Calculated properties

Compound & Symmetry & Case & Functional & Remark & Result \\
\hline
MnNa$_{3}$Cl$_{5}$ & I4/mcm, No. 140 & - & r2SCAN & - & enthalpy of formation -1.82 eV/atom \\
Cu$_{2}$Sr$_{2}$O$_{5}$ & Pbam, No. 55 & under uniaxial strain of -1.2% in the [100] direction & r2SCAN & - & DOS within ~0.4 eV of E$_{F}$ 0.471 states/eV per atom; strain-induced change in total energy 0.837 meV atom⁻¹; longitudinal stress in uniaxial tension (+) or compression (−) -1.777 GPa \\
Hf3Zr3PtCu & R3 & - & HSE06 & - & compression modulus 128 GPa \\
MoRh8 & I4/mmm & -3% biaxial strain in the (001) plane & PBEsol & - & calculated band gap 0.00 eV \\
CdI2-type SiS$_{2}$ & P$\bar{3}$m1, No. 164 & under +6.75% shear between [0001] and [11$\bar{2}$0] & r2SCAN+D3(BJ) & doubtful & hole eff. mass (directional harmonic avg.) 0.614 m_e \\
NiPd$_{3}$Fe$_{3}$Mn & Pmm2, No. 25 & at a pressure of 8 GPa & r2SCAN & - & atomic volume 12.9 A^3/atom \\
TaHfVTe$_{6}$ & R3, No. 146 & - & PBEsol+DMFT & - & calculated band gap 0.00 eV \\
Ti2NbMoS8 & Pmm2 & - & r2SCAN+rVV10 & - & atomic volume 19.1 A^3/atom \\